Simulation summary

[vdW-DF2] CpH adsorbed on bare NiSi(010), in the setting Pnma, whose b is the shortest axis, not dissociated, surface concentration 0.89E14 cm-2 (remark: the thin slab distorts; the surface is metastable, as it has a lower form): shortest adsorbate–surface C–Si distance = 1.96 Å